{"compound": "ordered Si0.5Ge0.5", "space_group": "Pmma, orthorhombic", "method": "DFT-PBE", "E_f [eV per atom]": 0.02}
{"compound": "MgCdSn2O6", "space_group": "R3, rhombohedral", "system": "N atom occupying an O lattice site (N_{O}) (4-fold site), with 16.7% nitrogen", "method": "HSE06@PBE", "computed occupied-unoccupied gap [eV]": 1.569, "net magnetic moment of the simulation cell (spin only) [Bohr magnetons]": 1, "maximum site-projected spin moment [Bohr magnetons]": 0.272}